Relaxed structures from a DFT study of the aqueous cleavage of the Ti-N bond of TiF3-NHTi(OH)3 (a cluster model of the oxidised surface of a nitride of Ti) by water; 3 further explicit waters, hydrolysis

They can include metastable forms and fragments. Learned potentials proposed many of the starting structures.

The reactants' complex (3 F, 12 H, 1 N, 7 O and 2 Ti atoms, singlet), relaxed in B3LYP-D4 in a continuum of water:
25
pbc="F F F"
O 1.659 -1.018 1.524
Ti 0.925 0.623 1.4
O -0.678 0.274 2.287
O 2.247 1.671 2.083
N 0.781 0.477 -0.637
Ti -1.09 -0.048 -1.688
F -2.744 -0.602 -2.281
F -1.827 1.415 -0.772
F -0.24 -1.651 -2.095
O -0.543 0.855 -3.157
O -1.608 -1.162 0.166
O 0.401 -3.054 0.19
O -0.132 2.535 0.952
H 1.292 -1.837 1.111
H -1.229 1.021 2.57
H 2.119 2.583 2.391
H 1.042 1.379 -1.048
H 1.473 -0.195 -0.98
H 0.241 0.683 -3.703
H -1.479 -0.654 1.004
H -1.054 -1.967 0.283
H 0.461 -4.014 0.306
H 0.454 -2.887 -0.77
H 0.399 3.231 0.532
H -0.872 2.343 0.331

The products' complex (3 F, 12 H, 1 N, 7 O and 2 Ti atoms, singlet), relaxed in B3LYP-D4 in a continuum of water:
25
pbc="F F F"
O -0.851 -1.384 0.006
Ti -0.268 -0.758 1.589
O 0.516 0.86 1.772
O -0.449 -1.685 3.145
N 1.675 -1.618 1.156
Ti 1.113 0.98 -2.22
F 1.209 0.047 -3.814
F 1.658 2.499 -3.075
F 0.887 1.979 -0.635
O -0.687 0.432 -2.034
O 2.364 -0.08 -1.394
O -2.612 1.523 -0.399
O -2.223 0.119 1.808
H -0.797 -0.79 -0.79
H 0.684 1.371 0.943
H -0.89 -2.55 3.203
H 2.358 -1.467 1.903
H 2.04 -1.167 0.304
H -1.081 0.019 -2.82
H -1.911 1.196 -1.015
H 2.826 -0.745 -1.931
H -2.426 2.467 -0.28
H 1.635 -2.625 0.978
H -2.338 0.681 2.592
H -2.43 0.696 1.01

The products' complex (3 F, 12 H, 1 N, 7 O and 2 Ti atoms, singlet), relaxed in B3LYP-D4 in a continuum of water:
25
pbc="F F F"
O 0.294 -0.557 -1.673
Ti -0.729 -1.648 -0.923
O -0.249 -1.843 0.927
O -2.092 -2.326 -2.006
N 0.453 -3.444 -1.329
Ti 0.798 1.859 1.563
F -0.942 1.849 0.843
F 0.291 2.576 3.171
F 2.553 2.399 1.705
O 1.337 1.53 -0.5
O 0.617 4.069 0.736
O 0.906 0.158 1.978
O -2.196 -0.234 -0.187
H 2.293 1.498 -0.658
H 1.17 4.715 1.203
H -2.139 -2.12 -2.952
H 0.017 -4.278 -0.926
H 1.396 -3.383 -0.936
H 0.944 0.719 -0.957
H -0.818 -2.336 1.538
H -0.283 4.433 0.766
H 0.434 -0.673 1.585
H 0.556 -3.621 -2.332
H -1.791 0.569 0.224
H -2.818 0.086 -0.859
